Compound & Symmetry & System & Functional & Remark & Result \\
\hline
Zr$_{2}$MnSi$_{2}$ & C2/m, No. 12 & - & PBEsol & - & Debye temperature from elastic constants 511.6 K \\
Li$_{2}$MnZrSe$_{4}$ & P2/m, No. 10 & spins alternating (100) planes & r2SCAN & - & maximum local spin moment 4.398 μ_B; E − E$_{FM}$ (FM-initialized reference) -10.56 meV per Mn atom \\
In$_{4}$AlP$_{2}$Sb$_{3}$ & C2, No. 5 & +5.4% shear strain between [001] and [010] & PBEsol & - & energy relative to the unstrained structure 9.241 meV atom⁻¹; shear stress component 1.880 GPa \\
ZnMn$_{2}$GeO$_{6}$ & R3, No. 146 & - & r2SCAN & - & hole conductivity effective mass (directional harmonic mean) 1.716 m_e; maximum local spin moment 4.411 μ_B \\
K$_{2}$TiPoO$_{6}$ & Fm$\bar{3}$m, No. 225 & - & PET-MAD-S 1.6 (machine-learned potential) & without LO-TO splitting & highest-frequency Γ mode without LO–TO splitting 797 1/cm \\
Mg$_{2}$HgCdSe$_{4}$ & P3m1, No. 156 & - & PBEsol & without LO-TO splitting & highest-frequency Γ mode without LO–TO splitting 300 1/cm \\
Cr$_{4}$Al$_{2}$SiC & P$\bar{6}$m2, No. 187 & at 6 GPa & PBEsol+DMFT & - & long-time d-shell moment in the paramagnet (maximum over sites) 0.963 μ_B; maximum instantaneous local moment of a d shell 2.220 μ_B; m*/m$_{band}$ 1.716 \\
VRu$_{3}$ & Pm$\bar{3}$m, No. 221 & - & PET-OMat-S (machine-learned potential) & - & minimum optical phonon frequency ω$_{min}$ at the Γ point (imaginary modes negative) 129.7 1/cm \\
Cd$_{2}$Hg$_{3}$Se$_{2}$TeS$_{2}$ & Pm, No. 6 & at 1.5 GPa & PET-OMAD-S+D3(BJ) (machine-learned potential) & - & mean atomic volume 26.4 Å^3/atom \\
Y$_{8}$Pd & P$\bar{6}$2m, No. 189 & -2.4% biaxial strain in the (0001) plane & MEAM (force field) & - & energy relative to the unstrained structure 9.198 meV atom⁻¹; avg. in-plane stress (+ = tension) -1.970 GPa \\
HgRhF$_{6}$ & R$\bar{3}$, No. 148 & - & r2SCAN+rVV10 & - & net spin moment 0.12 μB per atom \\
Mg$_{4}$CuPdGe$_{2}$ & P$\bar{6}$m2, No. 187 & +2% uniaxial strain along [1-100] & PET-MAD-S 1.6 (machine-learned potential) & - & mean atomic volume 17.9 Å^3/atom \\